crystal, system, functional, remark, germanium-73 quadrupole coupling constant (QCC) [MHz], atomic spin population (Voronoi partitioning) [electrons]
rutile GeO2, "substitutional N impurity at the O site (NO), charge +2, spin 1/2, about C1 symmetry, nucleus: Ge with 5 O at 1.83 to 1.91 Å and 1 N at 2.04 Å, 2.04 Å from the atom with the most spin", PBEsol on HSE06 geometries, this charge is never the stable one, 12.9, -0.003